Computed values

Q: What does SCAN+rVV10 give for BiAs3Se3O4 (Amm2) (remark: doubtful: it includes the strain energy of another functional's geometry)?
A: The formation energy is -0.54 eV/atom.

Task: estimate the DFT-LDA result for tetragonal intermetallic MoRu₂Al (P4/mmm, tetragonal) (remark: doubtful: it includes the strain energy of another functional's geometry).
Answer: formation energy -0.34 eV/atom

Q: What does r2SCAN+D3(BJ) give for TiHf3Se8 (P2/m)?
A: The formation energy is -1.49 eV/atom.

Q: What does r²SCAN give for ZrCuGe (Pnma)?
A: The formation energy is -0.64 eV/atom.